r²SCAN predicts that Cr_Si substitutional defect at a 90° Shockley partial with C core in cubic SiC (F-43m, cubic) (Burgers vector 1/6⟨112⟩, line along ⟨110⟩, glide plane (111), core structure: glide set, with the double-period reconstruction, one defect per 12.3 Å of line) has a Cr nearest-neighbour distance at the dislocation core (q = 0) of 1.89 angstrom, a Löwdin charge on Cr at the dislocation core in charge state 0 of 1.10 e, a Hirshfeld μ(Cr), core site, charge state 0 of 2.09 μ_B, a distance of the lowest-energy site from the dislocation core centre, charge state 0 of 0.7 angstrom and an excess Voronoi volume of its most stable site in the clean dislocation core, for charge state 0 of 5.1 %.